Compound  Case  Theory  Remark  Highest occupied level of the slab's upper half (relative to vacuum) [eV]  Lowest unoccupied level of the slab's upper half (relative to vacuum) [eV]
a rearranged form of bare β-Ga2O3(010), after replacing 5.1 O per nm² by 2 Br each  1.37 nm² cell  HSE06//r2SCAN+rVV10  a rebuilt layer, which a real surface needn't reach  -7.87  -4.01